Calculated properties

When a C(i) center in AlN (net spin 0 μB at charge +4 and 1 μB at charge +3) is calculated with HSE06 hybrid DFT (remark: one charge is never the lowest (negative U); the same atoms are lower as another defect; an unsure charge correction; such values missed their lab check), the relaxation energy in charge state +4, from the equilibrium geometry of charge state +3 is 1.46 eV, the Huang–Rhys factor on the q = +4 potential energy surface, starting from the q = +3 structure is 20, the effective phonon energy ħΩ in charge state +4, along the +4/+3 configuration coordinate is 69 meV, the relaxation energy in charge state +3, from the equilibrium geometry of charge state +4 is 1.25 eV, the Huang–Rhys factor on the q = +3 potential energy surface, starting from the q = +4 structure is 18 and the effective phonon energy ħΩ in charge state +3, along the +4/+3 configuration coordinate is 64 meV.

When As on Si's site in beta-Si3N4 (P63/m) (net spin 1 μB at charge 0 and 0 μB at charge -1, in a metastable form at charge -1) is calculated with HSE06 hybrid DFT (remark: one charge is never the lowest (negative U); such values missed their lab check), the relaxation energy in charge state 0, from the equilibrium geometry of charge state -1 is 1.45 eV and the relaxation energy in charge state -1, from the equilibrium geometry of charge state 0 is 1.27 eV.

We ran DD-r2SCAN on the Sb(Ge)–V(Ge) center in Ge (net spin 1 μB at charge 0 and 2 μB at charge -1) (remark: the spin is unsure; depends on the cell's size; such values missed their lab check) and found that its relaxation energy in charge state 0, from the equilibrium geometry of charge state -1 is 0.01 eV, its Huang–Rhys factor on the q = 0 potential energy surface, starting from the q = -1 structure is 1.8, its effective phonon energy ħΩ in charge state 0, along the 0/-1 configuration coordinate is 7 meV, its relaxation energy in charge state -1, from the equilibrium geometry of charge state 0 is 0.04 eV, its Huang–Rhys factor on the q = -1 potential energy surface, starting from the q = 0 structure is 5.4 and its effective phonon energy ħΩ in charge state -1, along the 0/-1 configuration coordinate is 8 meV.

When F on O's site in HfO2 (Pca21) (on the O site with 3 Hf neighbours at a mean 2.10 Å, net spin 1 μB at charge 0 and 0 μB at charge -1, in a metastable form at charge 0) is calculated with HISS (remark: one charge is never the lowest (negative U); such values missed their lab check), the relaxation energy in charge state 0, from the equilibrium geometry of charge state -1 is 1.49 eV, the Huang–Rhys factor on the q = 0 potential energy surface, starting from the q = -1 structure is 65, the effective phonon energy ħΩ in charge state 0, along the 0/-1 configuration coordinate is 20 meV, the relaxation energy in charge state -1, from the equilibrium geometry of charge state 0 is 1.09 eV, the Huang–Rhys factor on the q = -1 potential energy surface, starting from the q = 0 structure is 40 and the effective phonon energy ħΩ in charge state -1, along the 0/-1 configuration coordinate is 22 meV.

We ran HSE06 hybrid DFT on the Cd(Ga)–V(N) center in GaN (net spin 0 μB at charge +2 and 1 μB at charge +1) (remark: one charge is never the lowest (negative U); such values missed their lab check) and found that its relaxation energy in charge state +2, from the equilibrium geometry of charge state +1 is 0.79 eV, its Huang–Rhys factor on the q = +2 potential energy surface, starting from the q = +1 structure is 42, its effective phonon energy ħΩ in charge state +2, along the +2/+1 configuration coordinate is 16 meV, its relaxation energy in charge state +1, from the equilibrium geometry of charge state +2 is 0.93 eV, its Huang–Rhys factor on the q = +1 potential energy surface, starting from the q = +2 structure is 44 and its effective phonon energy ħΩ in charge state +1, along the +2/+1 configuration coordinate is 18 meV.

When a Hf(Al) center in sapphire (Al2O3) (net spin 1 μB at charge 0 and 0 μB at charge -1) is calculated with HSE06 hybrid DFT (remark: such values missed their lab check), the relaxation energy in charge state 0, from the equilibrium geometry of charge state -1 is 2.46 eV.

When a N(i) center in monoclinic Ga2O3 (net spin 1 μB at charge +4 and 0 μB at charge +3) is calculated with HSE06 hybrid DFT (remark: the same atoms are lower as another defect; from an extrapolated curve; such values missed their lab check), the relaxation energy in charge state +4, from the equilibrium geometry of charge state +3 is 1.73 eV and the Huang–Rhys factor on the q = +4 potential energy surface, starting from the q = +3 structure is 43.

We ran HISS on Mg on Si's site in 4H-SiC (P63mc) (on the quasi-cubic site of Si, net spin 3 μB at charge +1 and 2 μB at charge 0) (remark: such values missed their lab check) and found that its relaxation energy in charge state +1, from the equilibrium geometry of charge state 0 is 0.40 eV, its Huang–Rhys factor on the q = +1 potential energy surface, starting from the q = 0 structure is 6.0, its effective phonon energy ħΩ in charge state +1, along the +1/0 configuration coordinate is 59 meV, its relaxation energy in charge state 0, from the equilibrium geometry of charge state +1 is 0.46 eV, its Huang–Rhys factor on the q = 0 potential energy surface, starting from the q = +1 structure is 6.3 and its effective phonon energy ħΩ in charge state 0, along the +1/0 configuration coordinate is 66 meV.

We ran r2SCAN meta-GGA on a Ni(C) center in cubic diamond (C) (net spin 1 μB at charge +1 and 2 μB at charge 0) (remark: the spin is unsure; such values missed their lab check) and found that its relaxation energy in charge state +1, from the equilibrium geometry of charge state 0 is 0.19 eV, its Huang–Rhys factor on the q = +1 potential energy surface, starting from the q = 0 structure is 3.8, its effective phonon energy ħΩ in charge state +1, along the +1/0 configuration coordinate is 49 meV, its relaxation energy in charge state 0, from the equilibrium geometry of charge state +1 is 0.18 eV, its Huang–Rhys factor on the q = 0 potential energy surface, starting from the q = +1 structure is 3.7 and its effective phonon energy ħΩ in charge state 0, along the +1/0 configuration coordinate is 50 meV.

We ran r2SCAN meta-GGA on Y on Si's site in zinc-blende SiGe (F-43m) (an ordered alloy, net spin 1 μB at charge 0 and 0 μB at charge -1) (remark: such values missed their lab check) and found that its relaxation energy in charge state 0, from the equilibrium geometry of charge state -1 is 0.16 eV, its Huang–Rhys factor on the q = 0 potential energy surface, starting from the q = -1 structure is 27, its effective phonon energy ħΩ in charge state 0, along the 0/-1 configuration coordinate is 6 meV, its relaxation energy in charge state -1, from the equilibrium geometry of charge state 0 is 0.17 eV, its Huang–Rhys factor on the q = -1 potential energy surface, starting from the q = 0 structure is 18 and its effective phonon energy ħΩ in charge state -1, along the 0/-1 configuration coordinate is 9 meV.

We ran DD-r2SCAN on a Fe(i) center in low quartz (SiO2) (net spin 3 μB at charge -1 and 2 μB at charge -2, in a metastable form at charge -2) (remark: such values missed their lab check) and found that its relaxation energy in charge state -1, from the equilibrium geometry of charge state -2 is 1.47 eV.

We ran HSE06 hybrid DFT on Fe on In's site in bixbyite In2O3 (Ia-3) (on the In site with 6 O neighbours at a mean 2.19 Å, net spin 4 μB at charge +1 and 5 μB at charge 0) (remark: such values missed their lab check) and found that its relaxation energy in charge state +1, from the equilibrium geometry of charge state 0 is 0.79 eV, its Huang–Rhys factor on the q = +1 potential energy surface, starting from the q = 0 structure is 19, its effective phonon energy ħΩ in charge state +1, along the +1/0 configuration coordinate is 35 meV, its relaxation energy in charge state 0, from the equilibrium geometry of charge state +1 is 1.08 eV, its Huang–Rhys factor on the q = 0 potential energy surface, starting from the q = +1 structure is 27 and its effective phonon energy ħΩ in charge state 0, along the +1/0 configuration coordinate is 37 meV.

When the Ga(Zn)–V(O) center in ZnGaInO4 (P2/m, monoclinic) (with its cations ordered, on the O site with 3 In + 1 Zn neighbours at a mean 2.12 Å, net spin 1 μB at charge +2 and 0 μB at charge +1, in a metastable form at charge +1) is calculated with DD-r2SCAN (remark: one charge is never the lowest (negative U); the pair isn't bound at some charges; such values missed their lab check), the relaxation energy in charge state +2, from the equilibrium geometry of charge state +1 is 1.60 eV and the relaxation energy in charge state +1, from the equilibrium geometry of charge state +2 is 1.06 eV.

We ran HISS on the Al(Si)–Au(Si) center in Si (net spin 1 μB at charge -1 and 0 μB at charge -2) (remark: such values missed their lab check) and found that its relaxation energy in charge state -1, from the equilibrium geometry of charge state -2 is 0.16 eV, its Huang–Rhys factor on the q = -1 potential energy surface, starting from the q = -2 structure is 9.7, its effective phonon energy ħΩ in charge state -1, along the -1/-2 configuration coordinate is 16 meV, its relaxation energy in charge state -2, from the equilibrium geometry of charge state -1 is 0.15 eV, its Huang–Rhys factor on the q = -2 potential energy surface, starting from the q = -1 structure is 9.5 and its effective phonon energy ħΩ in charge state -2, along the -1/-2 configuration coordinate is 16 meV.

When a Ta(i) center in InP is calculated with HSE06 hybrid DFT (remark: a lower state may be missing; a charge may not be stable; unreliable, as a larger cell changes the relaxation energy greatly; this method missed its lab check on levels), the relaxation energy for electron capture in charge state +3 is 0.20 eV and the mean phonon energy E_ph for capture of an electron by the +3 charge state is 26 meV.

We ran r2SCAN meta-GGA on a Te(O) center in monoclinic ZrO2 (P21/c, monoclinic) (on the O site with 3 Zr neighbours at a mean 2.09 Å, net spin 0 μB at charge +8 and 1 μB at charge +7) (remark: it has rearranged away from the named sites; one charge is never the lowest (negative U); an unsure charge correction; such values missed their lab check) and found that its relaxation energy in charge state +8, from the equilibrium geometry of charge state +7 is 1.84 eV and its relaxation energy in charge state +7, from the equilibrium geometry of charge state +8 is 2.06 eV.

We ran HISS on a Nb(Ga) center in CuAu-I ordered In0.5Ga0.5As (net spin 1 μB at charge +1 and 2 μB at charge 0) (remark: such values missed their lab check) and found that its relaxation energy in charge state +1, from the equilibrium geometry of charge state 0 is 0.14 eV, its Huang–Rhys factor on the q = +1 potential energy surface, starting from the q = 0 structure is 6.4, its effective phonon energy ħΩ in charge state +1, along the +1/0 configuration coordinate is 21 meV, its relaxation energy in charge state 0, from the equilibrium geometry of charge state +1 is 0.14 eV, its Huang–Rhys factor on the q = 0 potential energy surface, starting from the q = +1 structure is 6.5 and its effective phonon energy ħΩ in charge state 0, along the +1/0 configuration coordinate is 21 meV.

When a Ta(i) center in 1T-HfS2 (P-3m1, trigonal) is calculated with r2SCAN+rVV10 with HSE06 band edges (remark: a lower state may be missing; unreliable, as a larger cell changes the relaxation energy greatly), the E_rel (h⁺ capture at q = +2) is 0.33 eV.